Computed values

We ran DFT (LDA) on a neutral Sb vacancy in BiSbN₂F₂ (space group C2/c, monoclinic) (24-atom host supercell, chemical potentials taken from the elemental phases) (remark: doubtful: it includes the strain energy of another functional's geometry) and found that its defect formation energy is 8.30 eV.
We ran PET-OMat-S (machine-learned potential) on a neutral Hg vacancy in K₄HgP₂ (potassium mercury phosphide) (space group R-3m, rhombohedral) (28-atom host supercell, chemical potentials taken from the elemental phases) and found that its defect formation energy is 2.57 eV.
We ran DFT (LDA) on a neutral In vacancy in Li-In compound LiIn (space group Pm-3m, cubic) (supercell size: 32 atoms, chemical potential limit: In-rich) and found that its defect formation energy is 0.96 eV.
When a neutral Mo-on-W antisite defect (next to 3 Ge and 7 Si) in W₂MoGeSi₅ (space group Cm, monoclinic) (27-atom host supercell, chemical potentials taken from the elemental phases) is calculated with DFT-PBEsol, the defect formation energy is -0.53 eV.
We ran DFT-PBEsol on a neutral Te vacancy (site 4 of 4) in HfSTe (space group P3m1) (36-atom cell, from the pure elements) (remark: doubtful: it includes the strain energy of another functional's geometry) and found that its defect formation energy is 2.45 eV.
We ran DFT-PBE on a neutral Pb vacancy in ScPb₂TaO₆ (scandium lead tantalum oxide) (space group Amm2, orthorhombic) (30-atom host supercell, chemical potentials taken from the elemental phases) (remark: doubtful: it includes the strain energy of another functional's geometry) and found that its defect formation energy is 4.11 eV.
We ran DFT-r2SCAN on a neutral Al-on-In antisite defect in InAlN₂ (indium aluminum nitride) (space group P3m1, trigonal) (36-atom host supercell, chemical potentials taken from the elemental phases) and found that its defect formation energy is -3.41 eV.
We ran DFT-r2SCAN on a neutral Si interstitial in Ge9Si (space group Cm) (30-atom cell, Si-rich) (remark: doubtful: it includes the strain energy of another functional's geometry) and found that its defect formation energy is 4.18 eV.
When a neutral K vacancy (site 2 of 3) in K₆Si₂O₇ (space group P2₁/c, monoclinic) (30-atom host supercell, chemical potentials taken from the elemental phases) is calculated with DFT-r2SCAN, the defect formation energy is 3.61 eV.
We ran PET-OMat-S (machine-learned potential) on a neutral Ti-on-Cu antisite defect in Ti-Ni-Cu compound TiNiCu (space group I4mm, tetragonal) (27-atom host supercell, chemical potentials taken from the elemental phases) and found that its defect formation energy is 1.26 eV.
We ran DFT-PBE on a neutral Ga vacancy (site 1 of 2) in a sheet of GeGa₂Te₄ (28-atom host supercell, chemical potentials taken from the elemental phases) (remark: doubtful: it includes the strain energy of another functional's geometry) and found that its defect formation energy is 1.48 eV.
When neutral interstitial Ba in dibarium titanate (space group I4/mmm, tetragonal) (35-atom host supercell, chemical potentials taken from the elemental phases) is calculated with DFT-PBEsol (remark: doubtful), the defect formation energy is 5.15 eV.
We ran DFT-PBE on a neutral Y vacancy in Y-Ta-W compound YTaW₄ (space group F-43m, cubic) (24-atom host supercell, chemical potentials taken from the elemental phases) (remark: doubtful: it includes the strain energy of another functional's geometry) and found that its defect formation energy is 5.00 eV.
When a neutral O vacancy (site 2 of 5) in Bi2Se3O10 (space group C2/c) (30-atom cell, from the pure elements) is calculated with RPBE, the defect formation energy is -0.29 eV.
When a neutral Ge-on-Si antisite defect (site 2 of 4) in GeSi₄C₄Sn (space group P3m1, trigonal) (30-atom host supercell, chemical potentials taken from the elemental phases) is calculated with DFT-PBE, the defect formation energy is 0.91 eV.
When a neutral Al-on-Ga antisite defect in Ga-Al compound GaAl₂ (space group C2/c, monoclinic) (supercell size: 36 atoms, chemical potential limit: Ga-rich) is calculated with PET-OMAD-S (machine-learned potential), the defect formation energy is -0.09 eV.
When a neutral S vacancy in dihafnium sulfide (space group P6₃/mmc, hexagonal) (supercell size: 24 atoms, chemical potential limit: Hf-rich) is calculated with PET-MAD-S 1.6 (machine-learned potential), the defect formation energy is 1.13 eV.
When a neutral Al vacancy (site 3 of 5) in W-Mo-Al compound WMoAl₁₀ (space group P312, trigonal) (36-atom host supercell, chemical potentials taken from the elemental phases) is calculated with DFT (LDA), the defect formation energy is 2.03 eV.
When a neutral Ga vacancy in alpha-gallium sesquioxide (space group R-3c, rhombohedral) (supercell size: 40 atoms, chemical potential limit: Ga-rich) is calculated with DFT-PBEsol (remark: doubtful: it includes the strain energy of another functional's geometry), the defect formation energy is 9.96 eV.
We ran TPSS on a neutral Si vacancy in Ti₂Pt₂GeSi (space group R3m, rhombohedral) (24-atom host supercell, chemical potentials taken from the elemental phases) (remark: doubtful: it includes the strain energy of another functional's geometry) and found that its defect formation energy is 4.06 eV.
When a neutral H interstitial defect in NbMo₃S₈ (niobium molybdenum sulfide) (space group P-6m2, hexagonal) (36-atom host supercell, chemical potentials taken from the elemental phases) is calculated with optB88-vdW (remark: doubtful: it includes the strain energy of another functional's geometry), the defect formation energy is 1.43 eV.
We ran r2SCAN+rVV10 on a neutral Se-on-Mo antisite defect (next to 6 Se) in Mo₂Se₃Te (space group P3m1, trigonal) (24-atom host supercell, chemical potentials taken from the elemental phases) (remark: doubtful: it includes the strain energy of another functional's geometry) and found that its defect formation energy is 5.25 eV.
When neutral interstitial Te in Ge₄SSe₂Te (space group R3m, rhombohedral) (32-atom host supercell, chemical potentials taken from the elemental phases) is calculated with DFT-PBE, the defect formation energy is 1.88 eV.
We ran PET-OMat-S (machine-learned potential) on a neutral Pt vacancy in half-Heusler ScPtSb (space group F-43m, cubic) (24-atom host supercell, chemical potentials taken from the elemental phases) and found that its defect formation energy is 2.23 eV.
We ran revPBE on a neutral Ga vacancy (site 1 of 2) in ScGa2AlO6 (space group R3) (40-atom cell, from the pure elements) (remark: doubtful: it includes the strain energy of another functional's geometry) and found that its defect formation energy is 8.54 eV.
We ran LAK on a neutral H interstitial defect in bcc vanadium metal (32-atom host supercell, chemical potentials taken from the elemental phases) (remark: doubtful: it includes the strain energy of another functional's geometry) and found that its defect formation energy is -0.32 eV.
We ran PBE+D3(BJ) on a neutral N vacancy (site 1 of 8) in GeSi₅N₈ (space group Pm, monoclinic) (28-atom host supercell, chemical potentials taken from the elemental phases) (remark: doubtful: it includes the strain energy of another functional's geometry) and found that its defect formation energy is 4.41 eV.
When a neutral Te-on-Pb antisite in a sheet of PbSiCTe (36-atom cell, from the pure elements) is calculated with MACE-MPA-0 (machine-learned potential), the defect formation energy is 0.12 eV.
When neutral interstitial H in fluorite-type lutetium dihydride (supercell size: 24 atoms, chemical potential limit: H-rich) is calculated with r2SCAN+rVV10 (remark: doubtful: it includes the strain energy of another functional's geometry), the defect formation energy is -0.30 eV.
When a neutral Ta vacancy in TaNbN₂ (tantalum niobium nitride) (space group P-3m1, trigonal) (32-atom host supercell, chemical potentials taken from the elemental phases) is calculated with DFT-PBEsol, the defect formation energy is 1.77 eV.
When a neutral Sb-on-Al antisite defect (site 1 of 3) in In₂Al₃AsSb₄ (space group Cm, monoclinic) (30-atom host supercell, chemical potentials taken from the elemental phases) is calculated with SevenNet-l3i5 (machine-learned potential), the defect formation energy is 1.38 eV.
When a neutral O vacancy (next to 2 Mg and 4 Zn) in MgZn3O4 (space group Pm-3m) (32-atom cell, from the pure elements) is calculated with MACE-MPA-0 (machine-learned potential), the defect formation energy is 5.28 eV.